First-principles data

Compound; Symmetry; Theory; Remark; Density of states within about 0.4 eV of the Fermi level [states/eV per atom]
tetragonal CuIn2Te4; I-4; GGA-PBEsol; doubtful; 0.439
hexagonal C2NbTa; P-6m2; AM05; -; 0.406